Simulation summary

- monoclinic Pd$_5$Se (100) surface in C2/m, #12, 7.7 Å film: r2SCAN mean nearest-neighbour (NN) spacing 2.515 Å, film thickness (nucleus to nucleus) 6.380 Å, minimum distance between any two atoms 2.367 Å
- GaVO4 in C2/m, (001) surface, 6.2 Å film: HSE06 mean nearest-neighbour (NN) spacing 1.765 Å, film thickness (nucleus to nucleus) 4.556 Å, minimum distance between any two atoms 1.627 Å
- monoclinic Hf$_2$PtS$_3$Se$_3$ in Cm, #8, 2D sheet, 1 layer: HSE06+D3 mean nearest-neighbour (NN) spacing 2.500 Å, vertical distance between the top and bottom atoms 3.352 Å, lattice constant a 3.649 Å, length of lattice vector b 18.32 Å
- 9R Li in R-3m, (0001) surface, 5.0 Å film: r2SCAN mean nearest-neighbour (NN) spacing 2.926 Å, film thickness (nucleus to nucleus) 2.326 Å, minimum distance between any two atoms 2.926 Å
- monoclinic ZnSb$_2$ (100) surface in P2$_1$/c, #14, 9.8 Å film: HSE06 mean nearest-neighbour (NN) spacing 2.641 Å, film thickness (nucleus to nucleus) 8.212 Å, minimum distance between any two atoms 2.625 Å
- orthorhombic HfZrSn (010) surface in Pnma, #62, 9.6 Å film: r2SCAN mean nearest-neighbour (NN) spacing 3.001 Å, film thickness (nucleus to nucleus) 7.368 Å, minimum distance between any two atoms 2.980 Å
- monoclinic Al$_3$B$_2$P$_4$As (010) surface in Cm, #8, 7.1 Å film: HSE06 mean nearest-neighbour (NN) spacing 2.085 Å, film thickness (nucleus to nucleus) 6.211 Å, minimum distance between any two atoms 1.931 Å
- rhombohedral CrZrCN (11$\bar{2}$0) surface in R3m, #160, 7.9 Å film: PBEsol (remark: not the ground state; doubtful) mean nearest-neighbour (NN) spacing 1.953 Å, film thickness (nucleus to nucleus) 6.228 Å, minimum distance between any two atoms 1.835 Å
- monoclinic Mg$_2$Sc$_2$MnS$_6$ (110) surface in C2/m, #12, 15.7 Å film: HSE06 mean nearest-neighbour (NN) spacing 2.490 Å, film thickness (nucleus to nucleus) 15.35 Å, minimum distance between any two atoms 2.390 Å
- MnSe2O5 in C2/c, (001) surface, 10.2 Å film: HSE06 mean nearest-neighbour (NN) spacing 1.735 Å, film thickness (nucleus to nucleus) 9.393 Å, minimum distance between any two atoms 1.648 Å
- WGe$_2$ (tungsten digermanide), (101) surface slab, about 12 Å thick, with Al for the outermost Ge: PBEsol mean nearest-neighbour (NN) spacing 2.612 Å, vertical distance between the top and bottom atoms 11.13 Å, distance from a substituted site to the nearest host atom in the film 2.601 Å
- TiWNi2Si2 in P21/m, (010) surface, 3.6 Å film: r2SCAN mean nearest-neighbour (NN) spacing 2.345 Å, film thickness (nucleus to nucleus) 2.369 Å, minimum distance between any two atoms 2.280 Å
- rhombohedral NiCu$_2$Sn$_4$ (10$\bar{1}$1) surface in R$\bar{3}$m, #166, 10.8 Å film: r2SCAN mean nearest-neighbour (NN) spacing 2.566 Å, film thickness (nucleus to nucleus) 9.309 Å, minimum distance between any two atoms 2.468 Å
- monoclinic Ga$_2$Al$_3$O$_8$ (100) surface in C2/m, #12, 4.5 Å film: r2SCAN mean nearest-neighbour (NN) spacing 1.806 Å, film thickness (nucleus to nucleus) 2.839 Å, minimum distance between any two atoms 1.770 Å
- hexagonal KPb$_2$C$_2$O$_6$F in P6$_3$/mmc, #194, 2D sheet, 1 layer: HSE06+D3 mean nearest-neighbour (NN) spacing 1.657 Å, vertical distance between the top and bottom atoms 4.620 Å, lattice constant a 5.257 Å
- gamma-CuI in F-43m, (110) surface, 10.5 Å film: r2SCAN mean nearest-neighbour (NN) spacing 2.553 Å, film thickness (nucleus to nucleus) 8.817 Å, minimum distance between any two atoms 2.524 Å
- tetragonal CaTi$_2$Ir$_2$ (100) surface in I4/mmm, #139, 4.2 Å film: r2SCAN mean nearest-neighbour (NN) spacing 2.463 Å, film thickness (nucleus to nucleus) 2.492 Å, minimum distance between any two atoms 2.326 Å
- LaFe$_2$Si, (11$\bar{2}$0) surface slab, about 8 Å thick (on the ordered crystal's own axes), with Os for the outermost Fe: PBEsol mean nearest-neighbour (NN) spacing 2.420 Å, vertical distance between the top and bottom atoms 6.823 Å, distance from a substituted site to the nearest host atom in the film 2.305 Å
- RuB, (10-10) film, about 12 Å thick, with P for the outermost B: PBEsol mean nearest-neighbour (NN) spacing 2.152 Å, vertical distance between the top and bottom atoms 12.27 Å, distance from a substituted site to the nearest host atom in the film 2.388 Å
- cubic RuCuZn$_2$ (110) surface in Fm$\bar{3}$m, #225, 6.2 Å film: r2SCAN mean nearest-neighbour (NN) spacing 2.517 Å, film thickness (nucleus to nucleus) 4.341 Å, minimum distance between any two atoms 2.475 Å
- tetragonal SrRhPdP$_2$ (100) surface in I$\bar{4}$m2, #119, 4.1 Å film: r2SCAN mean nearest-neighbour (NN) spacing 2.451 Å, film thickness (nucleus to nucleus) 2.475 Å, minimum distance between any two atoms 2.303 Å
- Cs2FeF6 in P-3m1, (11-20) surface, 12.2 Å film: r2SCAN mean nearest-neighbour (NN) spacing 2.082 Å, film thickness (nucleus to nucleus) 11.41 Å, minimum distance between any two atoms 1.753 Å
- W2Mo8Cr in C2/m, (100) surface, 15.3 Å film: r2SCAN mean nearest-neighbour (NN) spacing 2.634 Å, film thickness (nucleus to nucleus) 14.27 Å, minimum distance between any two atoms 2.562 Å
- ceria (CeO2) in Fm-3m, (111) surface, 12.5 Å film: HSE06 mean nearest-neighbour (NN) spacing 2.306 Å, film thickness (nucleus to nucleus) 10.80 Å, minimum distance between any two atoms 2.290 Å
- CrMo2CN2 in P-6m2, (11-20) surface, 4.2 Å film: r2SCAN mean nearest-neighbour (NN) spacing 1.997 Å, film thickness (nucleus to nucleus) 2.710 Å, minimum distance between any two atoms 1.897 Å
- NaCl-type yttrium monoantimonide (001) surface, 15.3 Å film: r2SCAN mean nearest-neighbour (NN) spacing 3.066 Å, film thickness (nucleus to nucleus) 12.63 Å, minimum distance between any two atoms 3.008 Å
- In2GaPSb2 in P3m1, (11-20) surface, 4.4 Å film: r2SCAN mean nearest-neighbour (NN) spacing 2.560 Å, film thickness (nucleus to nucleus) 3.178 Å, minimum distance between any two atoms 2.493 Å
- rhombohedral PbSnSSe (10$\bar{1}$0) surface in R$\bar{3}$m, #166, 4.8 Å film: r2SCAN mean nearest-neighbour (NN) spacing 2.677 Å, film thickness (nucleus to nucleus) 3.978 Å, minimum distance between any two atoms 2.555 Å
- cubic TaRuCoGa (110) surface in F$\bar{4}$3m, #216, 6.4 Å film: PBEsol mean nearest-neighbour (NN) spacing 2.519 Å, film thickness (nucleus to nucleus) 4.631 Å, minimum distance between any two atoms 2.455 Å
- AlBNP in P3m1, (11-20) surface, 9.5 Å film: HSE06 mean nearest-neighbour (NN) spacing 1.712 Å, film thickness (nucleus to nucleus) 8.419 Å, minimum distance between any two atoms 1.407 Å
- orthorhombic La$_6$AgIn$_5$ (100) surface in Cmmm, #65, 8.2 Å film: r2SCAN mean nearest-neighbour (NN) spacing 3.325 Å, film thickness (nucleus to nucleus) 5.884 Å, minimum distance between any two atoms 3.115 Å
- tetragonal BaGaAlTe$_4$ (100) surface in P4/nbm, #125, 4.2 Å film: HSE06 mean nearest-neighbour (NN) spacing 2.771 Å, film thickness (nucleus to nucleus) 2.768 Å, minimum distance between any two atoms 2.641 Å